According to optB86b-vdW on r2SCAN geometries, Cd_Al in V2AlC [P6_3/mmc, no. 194] (remark: not checked against measurements) has a dissolution energy of Cd with elemental bulk Cd and Al as reference states of 1.17 eV.

According to PBEsol on r2SCAN geometries, Sb_C in TaC [Fm-3m, no. 225] (remark: not checked against measurements; may not be converged with the cell's size) has a dissolution energy of Sb with bulk Sb and diamond as reference states of 8.17 eV.

According to r2SCAN+rVV10, one triplet O2 molecule in a-SiO_x with x = 1.75 (simulation cell: Si40O70) (lowest-energy solute site in one amorphous cell, centred 3.26 Å from the nearest atom of the solute-free host, minimum solute–host separation r(O–O) = 3.21 Å) (remark: not checked against measurements; the glass is a bond-switching model; the search can miss sites where the gas takes an electron or reacts) has an incorporation energy relative to the isolated gas species (negative if bound) of -0.30 eV and a zero-point energy (ZPE) contribution to the energy of solution of 0.02 eV.

At the RPBE on r2SCAN geometries level, Ti on Nb's site in NbSi2 [P6222] (rich limits set by the pure elements or spontaneous vacancies, ignoring other compounds) (remark: not checked against measurements) shows a defect formation energy of dissolved Ti, Nb-rich chemical potentials, bulk Ti reference of -0.03 eV and a defect formation energy of dissolved Ti, Si-rich chemical potentials, bulk Ti reference of -1.61 eV.

According to optB86b-vdW on r2SCAN geometries, Pd on Mo's site in MoC [P-6m2] (remark: not checked against measurements) has a dissolution energy of Pd with elemental bulk Pd and Mo as reference states of 3.17 eV.

At the RPBE on r2SCAN geometries level, Bi_Nb in Nb [Im-3m, no. 229] (remark: not checked against measurements) shows a heat of solution of Bi from bulk bismuth of 0.16 eV.

At the r2SCAN on rescaled RPBE geometries level, the S–vacancy complex in Co [Fm-3m, no. 225] (ferromagnetic state, 12-fold Co-coordinated S, including the cost of creating the vacancy, H2S as S source and H2 as by-product) (remark: not checked against measurements; it has a very soft mode at the vacancy, so its vibrations are rough; this functional tends to overestimate metals' moments) shows an E_sol incl. RPBE ZPE of 1.26 eV.

According to r²SCAN, Ni_N in Ta5N6 [P6_3/mcm, no. 193] (remark: not checked against measurements; the ideal crystal is unstable in this method) has a heat of solution of nickel (references: bulk Ni, N2) of 3.12 eV.

According to r2SCAN+rVV10, one N2 molecule in Hf2Si2O5N2 in the amorphous state (deepest energy well in a single cell, centered 2.4 Å from the closest atom of the undisturbed matrix, with a closest contact of 2.51 Å between N and Hf) (remark: not checked against measurements; a learned potential made the glass) has an incorporation energy relative to the isolated gas species (negative if bound) of 0.04 eV and a zero-point energy (ZPE) contribution to the energy of solution of 0.06 eV.

According to optB86b-vdW on r2SCAN geometries, interstitial Zn in TiB2 [P6/mmm] (remark: not checked against measurements; may not be converged with the cell's size; it pushes an atom of B off its site) has a heat of solution of Zn from bulk zinc of 8.76 eV.

According to r²SCAN, an Pt atom inserted into amorphous Ti42Si8N50 (relaxation started from the biggest holes in the network, averaged over sites) (remark: not checked against measurements; a learned potential made the glass; the glass settled further at some sites) has a heat of solution relative to bulk Pt of -0.66 eV.

At the PBEsol on r2SCAN geometries level, Pd_N in Nb4N3 [I4/mmm, no. 139] (most favorable crystallographically distinct site, rich conditions limited only by the pure elements or spontaneous vacancies, no other intermetallics or compounds included) (remark: not checked against measurements) shows a defect formation energy of dissolved Pd, Nb-rich chemical potentials, bulk Pd reference of 4.22 eV and a defect formation energy of dissolved Pd, N-rich chemical potentials, bulk Pd reference of 6.94 eV.

According to r²SCAN, vanadium replacing molybdenum in MoP [P-6m2, no. 187] (chemical potentials bounded by the elemental phases or spontaneous vacancy formation, competing compounds not considered) (remark: not checked against measurements) has a defect formation energy of dissolved V, Mo-rich chemical potentials, bulk V reference of -0.34 eV and a defect formation energy of dissolved V, P-rich chemical potentials, bulk V reference of -1.75 eV.

At the RPBE on rescaled r2SCAN geometries level, C trapped at a vacancy of B in TaB2 [P6/mmm] (C next to 3 B, including the vacancy's formation, C taken from CH4 with release of H2, removed B referred to the pure element) (remark: not checked against measurements; the real crystal is probably full of vacancies, unlike this ideal one) shows an energy of solution ΔE_sol (ZPE not included) of 4.12 eV and a heat of solution with the ZPE correction calculated in r2SCAN of 3.57 eV.

According to HSE06 on r2SCAN geometries, an extra Ru atom in amorphous TiSi2O6 (charge +1, Fermi level at mid-gap, mean over cells' lowest sites) (remark: not checked against measurements; a learned potential made the glass; charge or spin leaves the guest in some cells) has an E_sol (ref. free Ru atom) of -3.31 eV.

According to PBEsol on r2SCAN geometries, Mg_Ti in TiSi [Pnma, no. 62] (chemical potentials bounded by the elemental phases or spontaneous vacancy formation, competing compounds not considered) (remark: not checked against measurements) has a defect formation energy of dissolved Mg, Ti-rich chemical potentials, bulk Mg reference of 2.44 eV and a defect formation energy of dissolved Mg, Si-rich chemical potentials, bulk Mg reference of 0.73 eV.

At the HSE06 on r2SCAN geometries level, an Ru atom inserted into amorphous Sc2O3 (in the 0 charge state, mean over the most stable site of each cell) (remark: not checked against measurements; a learned potential made the glass) shows an E_sol (ref. free Ru atom) of -2.10 eV.

At the r²SCAN level, carbon trapped by the silicon vacancy in Pd2Si [P-62m, no. 189] (minimum-energy Si site, C bound to 6 Pd, vacancy formation energy included, C source diamond, removed Si relative to the element) (remark: not checked against measurements) shows an energy of solution ΔE_sol (ZPE not included) of 4.23 eV.

According to r2SCAN+rVV10 on r2SCAN geometries, an Ti atom inserted into amorphous Al2O3 (defect charge +2, EF at mid-gap, mean over cells (lowest-energy site in each)) (remark: not checked against measurements; a learned potential made the glass) has a heat of solution relative to bulk Ti of -1.08 eV and an E_sol (ref. free Ti atom) of -5.96 eV.

At the r2SCAN+rVV10 on rescaled r2SCAN geometries level, Cl_i in TiC [Fm-3m, no. 225] (energetically most favorable site, Cl supplied by HCl precursor, H2 given off) (remark: not checked against measurements; the lowest interstitial has a host atom off its site, which may take a high barrier to reach) shows an energy of solution ΔE_sol (ZPE not included) of 4.56 eV and a heat of solution with the ZPE correction calculated in r2SCAN of 4.57 eV.

According to RPBE on rescaled r2SCAN geometries, carbon trapped by the nitrogen vacancy in TaN [P-62m, no. 189] (C uptake from CH4 with H2 evolution, at a site bordered by 5 Ta, counting the cost of creating the vacancy by moving one N to its elemental phase) (remark: not checked against measurements) has an energy of solution ΔE_sol (ZPE not included) of 2.13 eV and a heat of solution with the ZPE correction calculated in r2SCAN of 1.61 eV.

At the RPBE on rescaled r2SCAN geometries level, S_i in Ni3Al [Pm-3m, no. 221] (ground-state configuration, S adjacent to 6 Ni, S2 gas as the S reservoir) (remark: not checked against measurements; run without spin, though r2SCAN would give the crystal moments) shows an energy of solution ΔE_sol (ZPE not included) of 0.69 eV and a heat of solution with the ZPE correction calculated in r2SCAN of 0.76 eV.

At the PBEsol on r2SCAN geometries level, Bi on W's site in WSi2 [I4/mmm] (rich limits set by the pure elements or spontaneous vacancies, ignoring other compounds) (remark: not checked against measurements; may not be converged with the cell's size) shows a defect formation energy of dissolved Bi, W-rich chemical potentials, bulk Bi reference of 7.64 eV and a defect formation energy of dissolved Bi, Si-rich chemical potentials, bulk Bi reference of 6.30 eV.

According to PBEsol on r2SCAN geometries, Ga_i in HfN [Fm-3m, no. 225] (remark: not checked against measurements; it pushes an atom of N off its site) has a heat of solution of Ga from bulk gallium of 8.66 eV.

At the PBEsol on r2SCAN geometries level, an extra Ru atom in amorphous GeSe (charge +2, Fermi level at mid-gap, mean over cells' lowest sites) (remark: not checked against measurements; a learned potential made the glass; the glass settled further in some cells) shows a heat of solution relative to bulk Ru of 0.04 eV and an E_sol (ref. free Ru atom) of -7.73 eV.

At the RPBE on rescaled r2SCAN geometries level, B_i in WN [Pm-3m, no. 221] (ground-state site, B–W coordination number 6, boron uptake from B2H6 with H2 evolution) (remark: not checked against measurements) shows an energy of solution ΔE_sol (ZPE not included) of -0.04 eV and a heat of solution with the ZPE correction calculated in r2SCAN of -0.33 eV.

At the PBEsol on rescaled r2SCAN geometries level, N_i in Ni2Al3 [P-3m1, no. 164] (energetically most favorable site, N supplied by NH3 precursor, H2 given off) (remark: not checked against measurements; the lowest interstitial has a host atom off its site, which may take a high barrier to reach; in the undisturbed crystal it would dissolve less, bind to vacancies more strongly and perhaps move faster) shows an energy of solution ΔE_sol (ZPE not included) of 1.79 eV and a heat of solution with the ZPE correction calculated in r2SCAN of 1.37 eV.

According to PBEsol on r2SCAN geometries, Pt on Ni's site in Ni3Si [Pm-3m] (rich limits set by the pure elements or spontaneous vacancies, ignoring other compounds) (remark: not checked against measurements) has a defect formation energy of dissolved Pt, Ni-rich chemical potentials, bulk Pt reference of 0.23 eV and a defect formation energy of dissolved Pt, Si-rich chemical potentials, bulk Pt reference of -0.48 eV.

According to PBEsol on r2SCAN geometries, an Pd atom inserted into amorphous W64B20N16 (relaxation started from the biggest holes in the network, averaged over sites) (remark: not checked against measurements; a learned potential made the glass) has a heat of solution relative to bulk Pd of 0.67 eV.

According to PBE0-D3(BJ) on r2SCAN+rVV10 geometries, one Ar atom in a-SiO_x with x = 1.5 (simulation cell: Si44O66) (deepest energy well in a single cell, centered 3.01 Å from the closest atom of the undisturbed matrix, with a closest contact of 3.06 Å between Ar and O) (remark: not checked against measurements; the glass is a bond-switching model) has an incorporation energy relative to the isolated gas species (negative if bound) of -0.20 eV.

At the RPBE on r2SCAN geometries level, Nb on Al's site in Ti2AlN [P63/mmc] (remark: not checked against measurements) shows a dissolution energy of Nb with elemental bulk Nb and Al as reference states of 1.20 eV.

According to PBEsol on r2SCAN geometries, an extra Zr atom in amorphous Ru50Zr50 (relaxed from the largest voids, mean over sites) (remark: not checked against measurements; a learned potential made the glass) has a heat of solution relative to bulk Zr of -0.08 eV.